aqueous cleavage of the Ga-O bond of Ga(OH)2(H2O)-OSn(OH)3 (a cluster model of an oxide of In, Ga, Zn or Sn, such as IGZO or ITO) by HF with H3O⁺, 3 extra explicit H2O, [preassociated etchant] = 1 M, via initial coordination of the entering group to the metal by ωB97M-V/SMD//B3LYP-D4 (remark: this method missed its lab check; includes the metal's uptake of water; the metal may hold too few waters; forms with a further bridge, which can be much lower, were left out) -> Gibbs free energy of the reactant complex relative to the separated reactants at 25 °C -51.4 kJ/mol, G_rel of the Ga–F bond-forming, H-transfer transition state TS1 (25 °C, zero at separated reactants) -37.0 kJ/mol, intermediate free energy referenced to the free reactants (bond not yet broken, entering group other than water bonded to the metal, 25 °C) -88.0 kJ/mol, G_rel(TS2) at 25 °C (Ga–O bond rupture, isolated reactants = 0) -60.9 kJ/mol, Gibbs free energy of the product complex relative to the separated reactants at 25 °C -71.8 kJ/mol
hexagonal ZrRuP, relaxed using the r2SCAN functional by r2SCAN + Boltzmann transport with a constant mean free path (remark: not checked against measurements) -> [ρ(B) − ρ(0)]/ρ(0) (orbital, B ⊥ J, mean of three axes, Bλ = 100 T nm) 2.6 %, [ρ(B) − ρ(0)]/ρ(0) (orbital, B ⊥ J, mean of three axes, Bλ = 1000 T nm) 58 %, relative resistivity change from orbital motion in a longitudinal magnetic field, averaged over three axes at Bℓ = 100 T nm 1.3 %, relative resistivity change from orbital motion in a longitudinal magnetic field, averaged over three axes at Bℓ = 1000 T nm 27 %
clean W(110) vs. a-Si3N4, σ(NH2) = 4.3 nm⁻², σ(NH) = 4.3 nm⁻², initial uptake of tetrakis(dimethylamido)hafnium after the inhibitor trimethoxy(propyl)silane (100 Pa; a full layer wherever it stays), partial pressure of the precursor: 10 Pa by transition-state theory on optB88-vdW//r2SCAN+rVV10 (no better than guessing on published processes) (remark: r2SCAN+rVV10 missed its lab check on sticking probabilities; first steps on ideal surfaces, not a film's selectivity; one patch of a glass that a learned potential made; the slab has a lower form; this approach missed its lab check on selectivity) -> log10 of the W(110)/Si3N4 uptake rate ratio at 150 °C -14.5
freestanding (010)-oriented ZrO2 thin film 6 cation layers thick, cut from the ferroelectric orthorhombic Pca2_1 phase, polarization axis c, +1.5% applied biaxial strain, adsorbate-free by HSE06 on r2SCAN+rVV10 geometries (remark: not checked against measurements; it may have no barrier to the lower form; only metastable) -> surface formation energy (mean of both faces, relative to the equally strained crystal) 1.67 J/m2, excess energy over the strain-free bulk monoclinic polymorph (P21/c) 562.9 meV per cation, abs. face-to-face vacuum-level offset 0.00 eV
the gas-phase dissociative ionization e⁻ + Si(OH)4 → Si(OH)3 + OH⁺ + 2 e⁻ by CCSD(T)//ωB97X-D3(BJ) (remark: not checked against measurements) -> thermochemical threshold at 0 K 18.85 eV
Si3N4 on the polar faces of GaN, N atom (bonded to 3 Si at 1.69 to 2.14 Å; 2.7 Å from the defect's centre; 3.4 Å into the amorphous Si3N4 from the interface at the Ga face (0001) of GaN) at an N vacancy (charge -1; 3.7 Å into the amorphous Si3N4 from the interface at the Ga face (0001) of GaN) in a stack by r2SCAN ΔSCF on HSE06 geometries (remark: atoms' shifts narrowly missed their lab check; one small model of the interface; includes a wider rearrangement of the stack; atoms move off their sites; not converged with the cell's size) -> XPS binding-energy shift of N 1s from the same atom's defect-free value -1.52 eV
F-43m SiGe host with tin incorporated at 3.7% of the silicon lattice positions (8.7×10²⁰ cm⁻³), periodically doped ordered alloy, neutral impurities, r2SCAN cell parameters from before doping, excluding SOC by HSE06 on r2SCAN geometries (remark: this method missed its lab check) -> computed energy gap change due to doping, between the band edges of host character -0.053 eV
bare Mo(110) versus amorphous SiO2 with 4.1 OH per nm², initial uptake of Mo(C6H6)2 after the inhibitor (dimethylamino)trimethylsilane (100 Pa; a layer with a one-molecule gap in each cell wherever it stays), precursor at 10 Pa by transition-state theory on rev-vdW-DF2//r2SCAN+rVV10 (no better than guessing on published processes) (remark: this method missed its lab check on sticking probabilities; first steps on ideal surfaces, not a film's selectivity; one patch of a glass that a learned potential made; the limits are for a further step that takes 1 s or no time; the slab has a lower form; this approach missed its lab check on selectivity; uptake on Mo(110) may be too high; uptake on SiO2 is rough) -> lower bound on log10(r_uptake on Mo(110) / r_uptake on SiO2) at 250 °C 19.5, upper bound for the uptake rate on Mo(110) relative to that on SiO2, as log10, at 250 °C 20.7
SiI3 adsorbed on Si-terminated CoSi2(111) by RPBE//rev-vdW-DF2 (remark: the same calculation in rev-vdW-DF2 missed its lab check; some starts fell apart, so it may be short-lived) -> formation energy (gas-phase references: HI, SiH4, H2) -2.16 eV
gas-phase dissociative ionization e⁻ + SiF(OEt) → Si(OEt)⁺ + F + 2 e⁻ by CCSD(T)//ωB97X-D3(BJ) (remark: not checked against measurements) -> thermochemical threshold at 0 K 12.60 eV
gaseous AlMeBr2, name: dibromo(methyl)aluminium by r2SCAN-D4//ωB97X-D3(BJ) -> IE_ad 9.83 eV
reaction [In(OH)3–NH2]⁻(aq) + OH⁻(aq) (In–N cleavage, cluster model of InN in base), with 3 extra water molecules treated explicitly, 1 mol L⁻¹ etchant, via hydrolysis by ωB97M-V/C-PCM//B3LYP-D4 (remark: this method missed its lab check; the change with temperature is unreliable; continuum solvation is poor at so high a charge; the metal has fewer neighbors than in many solids, so may react far more easily than its film; the metal may hold too few waters; ωB97M-V's barriers on metals are below measured ones) -> log10 of the Eyring rate constant per bond (s⁻¹) at 80 °C and 1 M etchant 10.3